According to OFR2, the (10-10) face of Pd6Sn2Si in P-62m, #189 (t_film = 18.0 Å) has a density of states within about 0.2 eV of the Fermi level of 0.281 states/eV per atom.